Computed values

Σ3 (111)[1-10] symmetric tilt CSL boundary in CsCl-type RhAl with Rh substituted by Nb, solute concentration at the boundary of 1 atom/0.61 nm²; RPBE (remark: not checked against measurements); minimum segregation energy over all sites, relative to a substitutional site in bulk RhAl (negative if bound) -1.48 eV